At the DFT-PBEsol level, the band of the C-C stretch of CH3 bonded to C (one mode per cell) at the reacting site after the step O-MoCl4* + BEt3 → O-MoEtCl3* + BEt2Cl (earlier: MoCl5 binds at O-H and loses Cl as HCl) on (101) surface of α-cristobalite SiO₂ with 4.9 Q³ silanols/nm² (1.6 nm² per periodic cell) (remark: such values missed their lab check in r2SCAN+rVV10; the product may have lower forms) shows a harmonic wavenumber of 982 cm-1.
At the PBEsol at r²SCAN's lattice level, C on O's site in HfO2 (Pca21) (charge +2, at a 4-fold site of O, C1 symmetry, local vibrational mode: the highest of 2, mainly a stretch of O-C) (remark: its lab check passed, but had no case like this) shows a harmonic wavenumber of 864 cm-1.